- tetragonal AuCu5In2 in I4/mmm: MACE-MPA-0 (machine-learned potential) lowest optical-branch frequency at the BZ center (negative for an imaginary mode) 25.80 1/cm